Formula; Space group; Case; Functional; Density of states within about 0.2 eV of the Fermi energy [states/eV per atom]; Average in-plane normal stress (+ tensile, − compressive) [GPa]
SnGe6Pb; P3m1; +2.25% biaxial strain in the (0001) plane; AM05; 0.104; 2.242